1. tetragonal TaNbWMo (P4₂22): DFT-PBEsol volume per atom 16 Å^3/atom
2. rhombohedral BiZnPTe (R3̄m): r²SCAN+D3(BJ) formation energy per atom -0.2 eV/atom
3. C6H4S4 (P-1), at 1.5 GPa: rVV10 computed energy band gap 1.4 eV
4. cubic SiTe₂ (Pa3̄), +1.6% strain along [111], no Poisson relaxation: optB86b-vdW density of states within about 0.4 eV of the Fermi energy 0.611 states/eV per atom
5. SrHOBr (P63mc): DFT-PBEsol elastic stiffness coefficient c13 20.40 GPa, elastic stiffness coefficient c33 62.77 GPa, elastic stiffness coefficient c44 9.90 GPa, Poisson's ratio from the Hill-averaged bulk and shear moduli 0.326, aggregate compressional wave velocity VP 3.803 km/s, transverse wave speed cT in a polycrystalline solid 1.933 km/s
6. monoclinic Ge₅C₇ (Cm), (001) in-plane biaxial strain of -1.2%: DFT-r2SCAN longest C bond length in the first coordination shell 1.987 angstrom, lattice strain perpendicular to the (001) planes 0.905 %
7. triclinic IAtCl₂ (P1̄): rVV10 formation energy per atom -0.4 eV/atom
8. triclinic C₄N₅Te₃ (P1̄): rVV10 volume per atom 16 Å^3/atom
9. orthorhombic CoCuAl (Imma): MACE-MPA-0 (machine-learned potential) volume per atom 13 Å^3/atom
10. hexagonal Ti₅Al (P6̄2m): revTPSS volume per atom 16 Å^3/atom
11. FePt2Zn (P4/mmm): BLYP net magnetization 0.9 μ_B/atom
12. Ir2Co2NiAl5 (C2/m): DFT-PBEsol density of states within about 0.2 eV of the Fermi energy 0.492 states/eV per atom, spin polarization near the Fermi level -8.83 %, maximum site-projected spin moment 0.329 μ_B